Simulation summary

At the DFT (PBE) level, ZrGePbO6 (P2) shows an average volume per atom of 22.7 Å³/atom.
According to rSCAN, Si2Bi2O (I4/mmm) has a density of electronic states g(E) within roughly 0.2 eV on either side of the Fermi level of 0.339 states/eV per atom.
According to r2SCAN meta-GGA, ZnO (P4_2/mnm) (+2% (001) biaxial strain) has a hole effective mass m_h* harmonically averaged over directions of 0.529 mₑ, an E(ε) − E(0) of 4.314 meV per atom and an average in-plane stress (tensile positive) of 2.876 GPa. When unstrained ZnO (wurtzite, P63mc) is measured, the hole mass is 0.59 m_e (single value).
At the r2SCAN meta-GGA level, Ca2Mn2Ni5F18 (P-1) shows a magnetization M of 0.15 μ_B/atom.
According to optB88-vdW, Cr2FeRuN (P4/mmm) (+1% (110) biaxial strain) has a density of electronic states g(E) within roughly 0.2 eV on either side of the Fermi level of 1.231 states/eV per atom.
At the DFT (PBE) level, Mn2Pt3Ni3 (Pmmm) (remark: doubtful: it includes the strain energy of another functional's geometry) shows an enthalpy of formation of -0.26 eV/atom.
At the DFT (PBE) level, Li2TaAsO6 (R-3) (remark: doubtful: it includes the strain energy of another functional's geometry) shows an enthalpy of formation of -2.04 eV/atom.
At the DFT (PBE) level, DyBi2O4Br (P4/mmm) (with the lattice vectors of DyBi2O4Cl) shows a calculated band-gap energy of 0.00 eV.